{"formula": "Hf2WTaO8", "sg": "#65", "xc": "PET-OMat-S (machine-learned potential)", "softest optical mode frequency at q = 0 (negative if unstable) [cm^-1]": 80.39}